First-principles data

Formula & Symmetry & Theory & Density [g/cm³] & Formation energy with respect to competing phases [meV per atom] & Crystal binding energy relative to isolated atoms [eV/atom] \\
\hline
rhombohedral Hg$_{3}$UO$_{6}$ & R$\bar{3}$ & DFT (r2SCAN) & 9.29 & 52 & 3.88 \\
(SF3)(BF4) & Pnma & DFT (r2SCAN) & 2.43 & -33 & 4.02 \\